SrSb2O4 (C2/m) | r²SCAN+rVV10 | mass density: 5.21 g cm⁻³ | decomposition energy ΔE_d (compound minus competing phases): 2 meV atom⁻¹ | cohesive energy E_c: 4.73 eV/atom
L12 ScAl3 | MS2 | total magnetic moment per atom: 0.00 μB per atom
GeSiTe3 (P2_1/c), (100) facet | r2SCAN | specific surface energy: 0.04 J m-2
Ti3SnO8 (P2) | HSE06 | calculated smallest direct gap: 4.22 eV | calculated E_g (with SOC): 4.06 eV | mass density: 5.12 g cm⁻³ | decomposition energy ΔE_d (compound minus competing phases): 40 meV atom⁻¹
Al4AsP3 (Amm2) | r²SCAN+rVV10 | shear modulus: 49 GPa | E-modulus: 125 GPa
Sr3Al2P4 (C2/c) | r2SCAN | E_form: -1.19 eV/atom
Co10GaB3 (Fm-3m), (110) facet | r2SCAN | specific surface energy: 2.43 J m-2
WIr2 (Pnma) | r2SCAN | formation energy of the most stable exchange antisite pair: 1.64 eV
Gd3CuO6 (P-1) | r²SCAN+rVV10 | crystal elongation from the Wulff construction: 1.04 | flatness of the Wulff construction: 1.19 | Wulff area ratio A_{hkl}/A_total for the dominant form: 31 % | ⟨γ⟩_Wulff: 1.312 J m-2 | formation energy of a 5 nm nanoparticle: -2.878 eV/atom
monoclinic InNbO4 | r2SCAN | E_form: -2.52 eV/atom
Sr2Zn3 (Cmcm) | r2SCAN | bulk modulus B: 31 GPa
RbZn4(BO3)3 (P2/c), (10-2) facet | r2SCAN | valence band maximum below the vacuum level: 5.30 eV
Lu2IrIn (P4/mmm) | r²SCAN+rVV10 | atomic volume: 21.5 Å^3/atom
Pd7In (I4/mmm), interstitial Be | r2SCAN | interstitial beryllium binding energy: 0.68 eV | volume change on inserting one Be atom: 10.6 Å³ | change in total cell magnetisation on addition of one beryllium atom: 0.00 Bohr magnetons
SrGa12O19 (P6_3/mmc), (10-10) facet | the study of adsorption in HSE06+D4 (starting from r²SCAN's structures) | energy of adsorption of fluorine from D4-corrected HSE06: 0.306 eV
cubic SrF2 | r2SCAN | bulk modulus B: 74 GPa; vs measured: bulk modulus = 71.4 GPa (adiabatic)